* GdRuNiSi2 in I-4m2, +2.25% uniaxial strain along [001]: PBE D(E) averaged from about 0.2 eV below to about 0.2 eV above EF 0.490 states/eV per atom, spin polarization around the Fermi energy 0.25 %, largest single-site spin moment (m_max) 6.802 μ_B, E(ε) − E(0) 4.149 meV atom⁻¹, uniaxial tensile stress (negative in compression) 3.676 GPa
* Ti2Ga in P6_3/mmc, at p = 5 GPa: PBEsol D(E) averaged from about 0.2 eV below to about 0.2 eV above EF 1.107 states/eV per atom